According to B2GP-PLYP-D3(BJ)//ωB97X-D3(BJ), the gas-phase ion-pair formation e⁻ + Fe(CO)3(CNMe) → Fe(CO)2(CNMe)⁻ + CO⁺ + e⁻ (CNMe: methyl isocyanide) (remark: not checked against measurements; the double hybrid and the other functionals disagree; a ground state's spin is unsure; spin-contaminated; an electronic state is unsure) has a thermochemical threshold at 0 K of 15.18 eV.
According to PBE0-D3(BJ)//ωB97X-D3(BJ), the dissociative (e,2e) ionization of gas-phase Al(PH₃) to Al⁺ and neutral PH₃ (remark: not checked against measurements) has a thermochemical threshold at 0 K of 6.53 eV.
At the r2SCAN-D4//ωB97X-D3(BJ) level, the dissociative attachment process e + NbI₃ → I⁻ + NbI₂ in the gas phase (remark: not checked against measurements) shows a thermochemical threshold at 0 K of 0.02 eV.
At the CCSD(T)//ωB97X-D3(BJ) level, the dissociative attachment process e + WO(OH) → O⁻ + W(OH) in the gas phase (remark: not checked against measurements; a ground state's spin is unsure) shows a thermochemical threshold at 0 K of 6.27 eV.